{"formula": "CoRhIr", "sg": "#156", "xc": "r²SCAN", "net magnetization [μ_B/atom]": 0.00}
{"formula": "KTlFeBr5", "sg": "#15", "xc": "r2SCAN+U+rVV10", "net magnetization [μ_B/atom]": 0.00}
{"formula": "Fr2NiF4", "sg": "#139", "xc": "r2SCAN+U", "net magnetization [μ_B/atom]": 0.00}
{"formula": "Hf2VAl3", "sg": "#166", "xc": "r²SCAN", "net magnetization [μ_B/atom]": 0.00}
{"formula": "TiWMoMn", "sg": "F-43m", "xc": "r²SCAN", "net magnetization [μ_B/atom]": 0.18}
{"formula": "ZrCo4Si2", "sg": "#136", "xc": "r²SCAN", "net magnetization [μ_B/atom]": 0.83}
{"formula": "Li2LaPaTe4", "sg": "#10", "xc": "r2SCAN+rVV10", "net magnetization [μ_B/atom]": 0.00}
{"formula": "KCuMnSe3", "sg": "P21/m", "xc": "r²SCAN", "net magnetization [μ_B/atom]": 0.53}
{"formula": "Pb2WF8", "sg": "#2", "xc": "r2SCAN+U+rVV10", "net magnetization [μ_B/atom]": 0.00}
{"formula": "SrPaMoO6", "sg": "#163", "xc": "r²SCAN", "net magnetization [μ_B/atom]": 0.11}
{"formula": "Pb2AuBr6", "sg": "#14", "xc": "r2SCAN+rVV10", "net magnetization [μ_B/atom]": 0.00}
{"formula": "La2Co2Zn15", "sg": "#166", "xc": "r²SCAN", "net magnetization [μ_B/atom]": 0.00}
{"formula": "BaCrCdH6", "sg": "#187", "xc": "r²SCAN", "net magnetization [μ_B/atom]": 0.29}
{"formula": "BaGdCuSe2S", "sg": "#63", "xc": "r2SCAN+rVV10", "net magnetization [μ_B/atom]": 0.00}
{"formula": "SrCa3Ru2O8", "sg": "Iba2", "xc": "r²SCAN", "net magnetization [μ_B/atom]": 0.29}
{"formula": "Na2Li2TcO4", "sg": "#12", "xc": "r²SCAN", "net magnetization [μ_B/atom]": 0.00}